First-principles data

Formula; Space group; Case; Theory; Result
bismuthinite (bismuth sulfide); Pnma; carriers: holes; hybrid DFT (HSE06); "min[E_VB1(k) − E_VB2(k)] for the top two valence bands near the VBM (HSE06) 0.00 eV; largest-to-smallest valence-band hole mass ratio in the layer plane with the HSE06 hybrid functional 1.2; smallest in-plane principal hole effective mass (HSE06) 1.15 m_e"
cubic pyrochlore scandium pyrogermanate; -; carriers: holes; hybrid DFT (HSE06); min[E_VB1(k) − E_VB2(k)] for the top two valence bands near the VBM (HSE06) 0.00 eV
magnesium cadmium arsenide MgCd₂As₂; P3̄m1; carriers: holes; hybrid DFT (HSE06); min[E_VB1(k) − E_VB2(k)] for the top two valence bands near the VBM (HSE06) 0.07 eV
C₂₉H₄; P1̄; carriers: holes; hybrid DFT (HSE06); "min[E_VB1(k) − E_VB2(k)] for the top two valence bands near the VBM (HSE06) 0.23 eV; largest-to-smallest valence-band hole mass ratio in the layer plane with the HSE06 hybrid functional 17.8; smallest in-plane principal hole effective mass (HSE06) 0.06 m_e"
ordered Na₀.₅Li₀.₅Ca₂SbO; I4/mmm; carriers: both; hybrid DFT (HSE06); "min[E_VB1(k) − E_VB2(k)] for the top two valence bands near the VBM (HSE06) 0.26 eV; average effective mass of the heavier carrier (HSE06) 0.20 m_e"
GeSbTe₃; R3̄; carriers: both; hybrid DFT (HSE06); min[E_VB1(k) − E_VB2(k)] for the top two valence bands near the VBM (HSE06) 0.71 eV
thallium tin bromide TlSn₂Br₅; I4/mcm; carriers: holes; hybrid DFT (HSE06); min[E_VB1(k) − E_VB2(k)] for the top two valence bands near the VBM (HSE06) 0.05 eV
ordered CdTe₀.₇₅S₀.₂₅; R3m; carriers: both; hybrid DFT (HSE06); "min[E_VB1(k) − E_VB2(k)] for the top two valence bands near the VBM (HSE06) 0.21 eV; average effective mass of the heavier carrier (HSE06) 0.33 m_e"
lithium mercury telluride Li₂HgTe₂; Fdd2; carriers: both; hybrid DFT (HSE06); "min[E_VB1(k) − E_VB2(k)] for the top two valence bands near the VBM (HSE06) 0.02 eV; HSE06 max(m*_DOS,e, m*_DOS,h) 1.27 m_e"